Calculations on a surface Ru atom (bonded to 9 Ru, and to C of the adsorbate; level with the adsorbate-free surface's top heavy atom) beside the adsorbed product of the step Ru(EtCp)2 → Ru(EtCp)* + EtCp* on bare Ru(0001) (coverage 0.99 per nm²) with RPBE ΔSCF on r2SCAN+rVV10 geometries (remark: its lab check passed, but had no case like this; the product may have lower forms) yield a core-level Ru 3d5/2 binding energy (from the Fermi level, calibrated to one measured line) of 279.74 eV and a core-level Ru 3d5/2 binding-energy shift (relative to the substrate's own line) of -0.26 eV.